First-principles data

MgNb2O4 [Pbcm]
functional: HSE06+SOC
σaa/τ at zero doping and T = 900 K: 3e-05 ×10¹⁸ per Ω m s
undoped electrical conductivity over relaxation time along the b axis at 900 K: 3e-05 ×10¹⁸ per Ω m s
σc/τ (undoped, 900 K): 3.1e-05 ×10¹⁸ per Ω m s

Y₅RuAu₂ [Pbam]
functional: r2SCAN meta-GGA
principal EFG component Vzz at the Au site: -24.9 ×10²¹ V/m²
ηQ(Au): 0.45

CoPt₃ [Pm-3m], neutral Pt-site vacancy, Pt-rich
functional: r2SCAN meta-GGA
unrelaxed defect formation energy: 1.84 eV

Bi₃TaO₇ [P-1], W on the Ta site, site 1b at 0 0 0.5
functional: r2SCAN with HSE06 band edges
remark: further charges may be stable
E(+/0) - E_VBM: 2.87 eV
E_CBM - E(+/0): 0.86 eV

ThIrIn₅ [P4/mmm]
functional: r2SCAN meta-GGA
modulus of the iridium nuclear quadrupole coupling e²Qq/h: 28.2 MHz
highest NQR transition frequency for Ir: 14.1 MHz

MgB2 on H-terminated diamond(001)
functional: r2SCAN meta-GGA
interfacial energy σ: 1.86 J/m^2

Li₄Ca₂MgSi₂N₆ [C2/m], Cu on the Mg site, in the growth that favours it most
functional: r2SCAN with HSE06 band edges
defect formation energy ΔHD,q (q = +1, EF = EV): 0.50 eV

CuPd3O6 [R3]
functional: HSE06 hybrid DFT
computed energy band gap: 0.54 eV

LuCoIr₂B₂ [Cmmm]
functional: r2SCAN meta-GGA
principal EFG component Vzz at the Ir site: 21.3 ×10²¹ V/m²
ηQ(Ir): 0.51
modulus of the iridium nuclear quadrupole coupling e²Qq/h: 420 MHz
highest NQR transition frequency for Ir: 219 MHz

SrMg2Au2Zn2 [R-3m]
functional: r2SCAN meta-GGA
principal EFG component Vzz at the Au site: 24.0 ×10²¹ V/m²
ηQ(Au): 0.00
modulus of the gold nuclear quadrupole coupling e²Qq/h: 317 MHz
highest NQR transition frequency for Au: 159 MHz

amorphous Al₀.₇Mg₀.₃O₁.₃₅/4H-SiC heterojunction
functional: r2SCAN meta-GGA
remark: a learned potential made the glass
gate dielectric density: 2.900 g/cm³
high-frequency dielectric constant of the insulator: 2.679

CrPt₆Zn [P4/mmm]
functional: r2SCAN+SOC
magnetocrystalline anisotropy K: -1.33 MJ/m³
magnetocrystalline anisotropy energy: -0.98 meV per magnetic atom

NbIr₂Zn [I4/mmm]
functional: r2SCAN meta-GGA
principal EFG component Vzz at the Ir site: 10.4 ×10²¹ V/m²
ηQ(Ir): 0.00

La2Pt3InGe4 [P-4m2]
functional: r2SCAN meta-GGA
shear modulus G: 31.2 GPa
E-modulus: 86.1 GPa
Ranganathan–Ostoja-Starzewski anisotropy index: 0.43

Mn₂PdPt₃ [Pmc2₁]
functional: r2SCAN+SOC
magnetocrystalline anisotropy K: 1.42 MJ/m³
magnetocrystalline anisotropy energy: 0.40 meV per magnetic atom

LaCo₄B [P6/mmm]
functional: r2SCAN meta-GGA
B 2p orbital occupancy per atom: 2.7
centroid of the occupied B 2p PDOS (EF = 0): -3.96 eV